gaseous PhNHMe, name: N-methylaniline
functional: binary-encounter-Bethe (BEB) theory on G0W0 levels//ωB97X-D3(BJ)
remark: this method missed its lab check
maximum total ionisation cross section by electron impact: 20.0 Å²

bare Cu(111), C atom (bonded to 3 H and Si; one of 3 alike) of intact adsorbed trimethyl(pyrrolidino)silane, coverage 0.67 per nm²
functional: RPBE ΔSCF on r²SCAN+rVV10 geometries
remark: its lab check passed, but had no case like this
C 1s core-level binding energy (CLBE, Fermi-level reference, aligned to one measured peak): 284.01 eV